amorphous In-Ga-Zn oxide (In:Ga:Zn = 3:1:2), Ga atom (bonded to 5 O; 3.64 Å from the defect) at an O vacancy holding two H (charge 0; as two H on metals; the missing O was bonded to 1 In and 2 Zn; nearest metals Zn at 2.0 Å, In at 2.0 Å, Zn at 2.3 Å, In at 3.2 Å and Ga at 3.5 Å)
functional: r²SCAN
remark: such values missed their lab check; a learned potential made the glass
gallium-71 quadrupolar coupling C_Q: 5.6 MHz
quadrupolar asymmetry parameter ηQ: 0.63

a regular Hf-O bond near the interface of monoclinic HfO2(001) on amorphous SiO2, 0.3 Å into the monoclinic HfO2 from interface 1, total charge 0, reaction: Hf-O + H2S → Hf-SH + H-O
functional: RPBE + transition-state theory with a kT/h prefactor
remark: one path at one site in one model; not checked against measurements
common logarithm of the forward rate coefficient in s⁻¹, with zero-point correction, at 125 °C: 7.2
common logarithm of the forward rate coefficient in s⁻¹, with zero-point correction, at 400 °C: 9.8
log10 of the ZPE-corrected reverse rate constant in s⁻¹ at 125 °C: 9.4
log10 of the ZPE-corrected reverse rate constant in s⁻¹ at 400 °C: 11.1

an extra Co atom in amorphous SiO2 of low density, charge -1, mean over cells' lowest sites
functional: r²SCAN
remark: this method missed its lab check; the glass is a bond-switching model
nearest-neighbor distance of Co: 1.85 Å

bare Ta(110), ordered monolayer of the sulfonic acid C10H5F17O3S (R-SO3H → RSO3* + ½ H2, R = 1H,1H,2H,2H-perfluorodecyl), 3.26 molecules per nm², 1 per cell
functional: optB88-vdW on rev-vdW-DF2 geometries
remark: not checked against measurements
SAM formation energy per molecule vs the unfunctionalized surface and gas-phase precursor (negative if exothermic): -3.83 eV

diamond-cubic germanium (Fd-3m, No. 227), substitutional niobium, lowest-energy configuration for each charge state
functional: HSE
remark: a charge isn't stable at this strain
change in defect formation energy at +2% biaxial strain in the (001) plane, most favorable orientation, charge state 0: -162 meV

O/Ir(110) (single adatom)
functional: transition-state theory on RPBE with PBEsol's prefactor
remark: the same calculation in r2SCAN+rVV10 missed its lab check on barriers
hop frequency per pathway in the second easiest direction at 25 °C: 4.3e-06 s⁻¹
hop frequency per pathway in the second easiest direction at 100 °C: 0.022 s⁻¹
hop frequency per pathway in the second easiest direction at 250 °C: 380 s⁻¹
hop frequency per pathway in the second easiest direction at 400 °C: 85000 s⁻¹

SiHCl2 adsorbed on Ru/Si-terminated CsCl-type RuSi(110) precovered with 3.1 PF3 per nm², cell cross-section 0.97 nm^2
functional: rev-vdW-DF2
d_min(Cl–Ru), adsorbate Cl to surface Ru: 2.61 Å
d_min(Si–Ru), adsorbate Si to surface Ru: 2.37 Å
longest intra-adsorbate Cl-Si bond length: 2.21 Å
d_Si–H of the adsorbed species: 1.49 Å

reaction Rh(Cp)* → Rh(cyclo[CCHCHCHCH])* + H* on Al/Rh-terminated RhAl(110) precovered with 4.9 AlCl per nm², cell cross-section 1.01 nm^2
functional: harmonic transition-state theory on rev-vdW-DF2
remark: this method missed its lab check on clean surfaces' barriers; an adsorbed state may be short-lived
200 °C forward rate constant, log10(k/s⁻¹): -1.3
300 °C forward rate constant, log10(k/s⁻¹): 1.2
400 °C forward rate constant, log10(k/s⁻¹): 2.9
lg(k_rev/s⁻¹) at 300 °C, site-normalised, unit coverages: 7.2